ZrSi2O6 [C222] by rSCAN => calculated band-gap energy 5.56 eV